DFT results

With r²SCAN, we obtain for the Shockley partial with its Burgers vector at 90° to the dislocation line in AlAs (F-43m) (Burgers vector 1/6⟨112⟩, line along ⟨110⟩, glide plane (111), core structure: glide set, with the single-period reconstruction, dipole array with cores 20 Å apart) (remark: not checked against measurements; the cell has little or no gap, so it may not be converged) a shortest Al-As bond length at the As core of 2.40 angstrom, a max. Al-As bond length, As core of 2.54 angstrom and a length of the As-As bond at the As dislocation core of 2.75 angstrom.